Calculated properties

We ran ωB97X-D3(BJ) on the gas-phase oxidative addition Ir(hfac)(CO)2 + N2H4 → Ir(hfac)(NH2)2(CO)2 (hfac: hexafluoroacetylacetonate) and found that its Hirshfeld atomic charge on iridium in reactant 1 is 0.10 e, its length of the reacting N–N bond in the second reactant is 1.42 Å, its MBO(N–N) for the reacting bond in the second reactant is 1.08 and its N Hirshfeld charge (reaction site, second reactant) is -0.23 e.

We ran ωB97X-D3(BJ) on the gas-phase OA reaction Ir(hfac)(CO) + CH3OH ⟶ IrH(CH3O)(hfac)(CO) (hfac: hexafluoroacetylacetonate) and found that its Hirshfeld atomic charge on iridium in reactant 1 is 0.16 e, its bond distance d(O–H) (reactant 2, reacting bond) is 0.96 Å, its second-reactant Mayer bond order for the O–H bond that undergoes reaction is 0.98 and its Hirshfeld charge on O in the second reactant is -0.26 e.

We ran ωB97X-D3(BJ) on the gas-phase addition Ir(Me-amd)(CO)2 + Si2H6 = Ir(Me-amd)(SiH3)2(CO)2 (Me-amd: N,N'-dimethylacetamidinate) and found that its Hirshfeld atomic charge on iridium in reactant 1 is 0.06 e, its length of the reacting Si–Si bond in the second reactant is 2.33 Å, its MBO(Si–Si) for the reacting bond in the second reactant is 0.95 and its Si Hirshfeld charge (reaction site, second reactant) is 0.2 e.